Mg3Cd2ZnS6 [P3m1]; PET-OMat-S+D3(BJ) (machine-learned potential); atomic volume 22.7 Å^3/atom
BaSrSn2N4 [I-4], -0.5% uniaxial strain along [110]; PET-MAD-S 1.6 (machine-learned potential); atomic volume 17.7 Å^3/atom
Br4NbOTl [C2]; rev-vdW-DF2; atomic volume 27.5 Å^3/atom
AuIn3As2Te2 [P-4m2], at 4 GPa; DFT-HSE06; atomic volume 28.9 Å^3/atom
LaI3 [Cmcm]; SevenNet-l3i5+D3(BJ) (machine-learned potential); atomic volume 37.8 Å^3/atom
Y3GaInN5 [Imm2]; DFT-PBEsol; atomic volume 13.2 Å^3/atom
Ag3CuTi2 [P-6m2], (11-20) biaxial strain, ε = +0.75%; SevenNet-l3i5 (machine-learned potential); atomic volume 16.5 Å^3/atom
Al2Co3V [P4/mmm], +2.4% strain applied along the [001] axis; PET-OMat-S (machine-learned potential); atomic volume 11.8 Å^3/atom